Calculated properties

[B3LYP-D4/C-PCM] intermediate in the aqueous oxidation of the Ge-Si bond of GeH(SiH3)F-SiH3 (a cluster model of SiGe) by peracetic acid, 3 further explicit waters, etchant at 1 mol/L, multistep oxidation; at this point: with the bond whole: Ge-Si distance (bond to the leaving group) = 2.412 Å
[B3LYP-D4/C-PCM] second TS in the Ge-Si bond-breaking reaction of the SiGe model cluster Ge(OH)3-SiH3 with OH⁻(aq), 3 further explicit waters, etchant at 1 mol/L, associative path; at this point: Ge-Si breaks: Ge-Si distance (bond to the leaving group) = 3.548 Å, magnitude of the imaginary frequency = 65 cm-1